gas-phase dissociative attachment (e + SiF₃(O₂CH) → O₂CH + SiF₃⁻); r²SCAN-D4//ωB97X-D3(BJ) (remark: not checked against measurements); thermochemical reaction threshold ΔE(0 K): 2.82 eV